Computed values

Li2Si7As6 (C2/m) / HSE06 / calculated VBM–CBM gap 1.1 eV
LiAlTeSe (Pna21) / HSE06+D3 / V/N 25 Å³ per atom